Simulation summary

1. Mo (110), bare, reaction [C2H3N3]* + Mo(CO)6 → [C2H3N3]Mo(CO)5* + CO at a full inhibitor layer of 1,2,4-triazole (bound by triazole → C2H3N3*; 2.6 per nm²), A = 1.54 nm² per cell: r²SCAN+rVV10 (remark: not checked against measurements) ΔE, separated reactants → adsorbed products -1.41 eV, reaction energy between isolated reactants and isolated products 0.11 eV
2. Cu$_{2}$O(100) slab with 5.6 bridge-bonded OH per nm² (native Cu oxide model), reaction Ti(NMe2)4 → Ti(NMe2)3* + NMe2* (with further changes of bonds; Ti(NMe2)4 = tetrakis(dimethylamido)titanium), A = 1.43 nm² per cell: rev-vdW-DF2//r²SCAN+rVV10 (remark: not checked against measurements; other bonds change too) ΔE, separated reactants → adsorbed products -1.71 eV
3. CH$_{2}$C(C)CC(a) → CH$_{2}$CCC(a) + C(a) on the ruthenium (0001) surface: RPBE//rev-vdW-DF2 (remark: not checked against measurements) reaction energy at infinite separation of the adsorbed species -0.15 eV
4. Si$_{3}$Ge in the P-4m2 structure with 2.08% substitution of Si by As (7.5×10²⁰ cm⁻³), ordered alloy, periodic array of neutral dopants, site beside 2 Si and 2 Ge, at the undoped r2SCAN lattice, site symmetry mm2, no spin-orbit coupling: r2SCAN meta-GGA (remark: not checked against measurements; another form is close in energy, and other methods may prefer it; the sampled k-points may miss some valleys) Fermi level referenced to the CBM in the charged, jellium-compensated undoped cell with as many conduction electrons 0.397 eV
5. loss of H⁺ from CH$_{3}$N$_{5}$ to give CH$_{2}$N$_{5}$⁻ in water, ligand, in any protonation state: 5-aminotetrazolate: r²SCAN-D4/SMD//B3LYP-D4 with no outer waters and a literature proton hydration energy (remark: the same calculation in ωB97M-V/SMD missed its lab check; the method's mean absolute error on like measurements is 3.4 log units) dissociation constant (pKa, 25 °C) 9.7
6. the reaction SiBr4* → SiBr3* + Br* on Si-terminated C49-TiSi2(021) (axes a < c < b): optB88-vdW//rev-vdW-DF2 (remark: not checked against measurements) reaction energy at infinite separation of the adsorbed species -1.34 eV
7. self-trapped-hole peroxide state (q = +2) in a-In-Ga-Zn-O with In:Ga:Zn = 3:1:1, average taken over sites lying at the VB edge E$_{V}$: HISS (remark: a learned potential made the glass; not checked against measurements, and a related check on crystals missed) (+2/0) thermodynamic transition level below the conduction band edge 1.83 eV, (+2/0) thermodynamic transition level above the valence band edge 1.29 eV
8. initially bare rutile-phase TiO$_{2}$(110) with O replaced by F (2 F per O) at an areal density of 2.6 O nm⁻², surface area of 1.15 nm² per cell: r²SCAN+rVV10 (remark: sensitive to the slab's thickness) ⟨q$_{Bader}$⟩ before modification, surface Ti sites taking up 1 added F 2.33 e, Q$_{Bader}$ (mean, after modification) of surface Ti bonded to 1 added F 2.38 e, mean Ti–O back-bond length before modification, for back bonds that stay intact, surface Ti bonded to 1 of the added F 1.968 Å, mean Ti–O back-bond length after modification, intact back bonds of surface Ti bonded to 1 added F 1.982 Å
9. full-Heusler LuNi$_{2}$Sn, r2SCAN-relaxed structure: r²SCAN + spin-orbit coupling ρ₀λ product (constant mean free path approximation) 13.1 ×10⁻¹⁶ Ω m²
10. a-SiO$_{2}$ with an OH site density of 4.1 sites/nm², reaction O-[C3H9Si]* + Mo(NtBu)2(NMe2)2 → O-Mo(NtBu)2(NMe2)* + [C3H9Si]NMe2 (Mo(NtBu)2(NMe2)2 = bis(tert-butylimido)bis(dimethylamido)molybdenum) at a full inhibitor layer of (dimethylamino)trimethylsilane (bound by SiMe3(NMe2) + H* → SiC3H9* + C2H7N; 2.8 per nm²), A = 1.45 nm² per cell: HSE06-D3(BJ)//r²SCAN+rVV10 (remark: not checked against measurements; from a constrained structure, not a true saddle; one patch of a glass that a learned potential made; the slab has a lower form) ΔE‡ relative to the separated reactants 1.88 eV, energy barrier with respect to the adsorbed state 2.61 eV
11. bare TiN(100), reaction SiMe3(NMe2) → C5H14NSi* + H* (by C-H scission, on the surface's metal atoms; SiMe3(NMe2) = (dimethylamino)trimethylsilane), 1.16 nm² cell: r²SCAN+rVV10 (remark: this method missed its lab check on barriers) energy barrier with respect to the adsorbed state 1.55 eV, ΔE‡ relative to the separated reactants 0.33 eV
12. organosilicate glass (SiCOH) with CH3/Si = 1/3 (Si$_{30}$C$_{10}$O$_{55}$H$_{30}$ model), reaction Si-CH3 + HF → Si-F + CH4 of one molecule with one Si-CH3 bond, single site chosen for a low-energy transition state: bond length 1.83 Å, Si under attack with 3 O and 1 C neighbors, departing C with 3 H and 1 Si neighbors and angles to the bond of 109°, 111° and 113°: transition-state theory on r²SCAN+rVV10 (remark: not checked against measurements; the glass is a bond-switching model; may be several orders of magnitude too high; no tunnelling or back reaction) log10 of the first-order rate constant in s⁻¹ at 25 °C for a molecule adjacent to the bond -13.0, reaction rate per bond at 25 °C in equilibrium with a gas reservoir at 1 bar (log10 of the value in s⁻¹) -15.5